We ran LDA on Cs2CaH2F2 in I4/mmm (at 2 GPa) and found that its relative permittivity ε$_r$ (electronic contribution, averaged over directions) is 3.005, its orientationally averaged refractive index in the long-wavelength limit is 1.734 and its signed birefringence (n$_ε$ − n$_ω$) is -0.014. We ran r2SCAN on ordered Sc$_{0.5}$Ga$_{0.5}$N in R$\bar{3}$m and found that its average lattice thermal conductivity at 300 K is 11.59 W/m·K, its κ$_L$ (⊥ c, 300 K) is 12.36 W/m·K, its lattice thermal conductivity in the c direction at 300 K is 10.04 W/m·K and its isotopically pure lattice thermal conductivity κ$_{pure}$ at 300 K, averaged over x, y and z is 11.65 W/m·K. When intermetallic NbRu$_2$Al in Fm$\bar{3}$m (uniaxial ε_[111] = +1.5%, ε$_⊥$ = 0) is calculated with SevenNet-0 (machine-learned potential) (remark: without LO-TO splitting), the top zone-centre optical mode is 266 cm^-1. When ordered Sn$_{0.25}$Si$_{0.75}$ in P$\bar{4}$m2 (under uniaxial strain of -3% in the [100] direction) is calculated with SCAN, the volume per atom is 22.8 Å3/atom. When ordered Zr$_{0.5}$Ti$_{0.5}$SiO$_4$ in Immm (using the ZrTiGe$_2$O$_8$ cell parameters) is calculated with evGW0@r2SCAN, the calculated band gap is 3.30 eV. We ran r2SCAN on the lanthanum iron nickel oxide La$_2$FeNiO$_6$ in R$\bar{3}$ (remark: doubtful) and found that its C$_{44}$ is 68.80 GPa, its Poisson's ratio from the Hill-averaged bulk and shear moduli is 0.331, its v$_L$ (polycrystal) is 6.271 km/s, its transverse elastic wave velocity in the polycrystal is 3.154 km/s and its Θ$_D$ (elastic) is 464.4 K. When the mercury hafnium chloride HgHfCl$_6$ in R$\bar{3}$ (under uniaxial strain of +4.5% in the [0001] direction) is calculated with PET-OMat-S (machine-learned potential), the volume per atom is 27.4 Å3/atom. When CaZnPH in R$\bar{3}$m is calculated with AM05 (remark: doubtful: it includes the strain energy of another functional's geometry), the enthalpy of formation is -0.68 eV per atom. When ordered W$_{0.5}$Mo$_{0.5}$Ru$_2$Ag in Amm2 is calculated with r2SCAN, the volume per atom is 14.8 Å3/atom. We ran LDA on CsNaCdO2 in C2/m and found that its enthalpy of formation is -1.31 eV per atom. When NiAs-type magnesium selenide is calculated with LDA, the G$_H$ is 37.40 GPa, the E$_{VRH}$ is 95.10 GPa, the C$_{11}$ is 120.5 GPa, the C$_{12}$ is 51.82 GPa and the C$_{13}$ is 32.18 GPa. When Li$_4$CuNBrCl in Imm2 is calculated with optPBE-vdW, the enthalpy of formation is -1.15 eV per atom. When intermetallic TaNbMo$_3$ in I4mm is calculated with SevenNet-0 (machine-learned potential) (remark: without LO-TO splitting), the top zone-centre optical mode is 186 cm^-1. We ran vdW-DF-cx on the sodium lithium magnesium selenide NaLiMgSe$_2$ in I$\bar{4}$m2 (remark: without LO-TO splitting) and found that its top zone-centre optical mode is 409 cm^-1. We ran r2SCAN on intermetallic V$_3$Al in P4/mmm (-1.6% (100) biaxial strain) and found that its electronic density of states near the Fermi level (within about 0.2 eV) is 0.733 states/eV per atom, its avg. Fermi velocity v$_F$ is 2.808 10⁵ m/s, its E$_{strain}$ is 6.231 meV atom⁻¹ and its average in-plane normal stress (+ tensile, − compressive) is -4.459 GPa. We ran MACE-MPA-0 (machine-learned potential) on VNbCN in P4/nmm (remark: doubtful: it relaxed to a cell whose proportions differ from the given one's by over 8%; without LO-TO splitting) and found that its top zone-centre optical mode is 667 cm^-1. When ordered Al$_{1.5}$Ga$_{0.5}$O$_3$ in Cm is calculated with r2SCAN, the G$_H$ is 104.4 GPa, the E$_{VRH}$ is 266.8 GPa, the Γ-point frequency of the computational cell's topmost phonon branch is 827.4 cm^-1, the mixing energy relative to Ga$_2$O$_3$ and Al$_2$O$_3$ in the C2/m structure is 11.55 meV atom⁻¹, the Poisson's ratio from the Hill-averaged bulk and shear moduli is 0.278 and the v$_L$ (polycrystal) is 8.970 km/s. When TaNbAsP in Pc (+0.5% biaxial strain in the (010) plane) is calculated with SevenNet-l3i5 (machine-learned potential), the volume per atom is 17.0 Å3/atom. We ran r2SCAN+rVV10 on the barium lead oxide BaPb$_3$O$_4$ in I4mm (under uniaxial strain of +1.5% in the [100] direction) and found that its volume per atom is 19.8 Å3/atom. We ran PBEsol on the lead tin sulfide Pb$_3$Sn$_2$S$_5$ in R$\bar{3}$m (remark: without LO-TO splitting) and found that its top zone-centre optical mode is 235 cm^-1. We ran HLE17 on TiRhAs in F-43m and found that its electron band mass is 0.65 m₀. When In$_4$AlNSb$_4$ in R3m is calculated with PBEsol, the enthalpy of formation is 0.20 eV per atom. When intermetallic CaNi$_3$Al$_2$ in P6/mmm is calculated with HSE06, the lowest optical phonon frequency at Γ (imaginary shown as negative) is -30.00 cm^-1. When InGaTe3 in P21/m is calculated with rVV10 (remark: without LO-TO splitting), the top zone-centre optical mode is 202 cm^-1.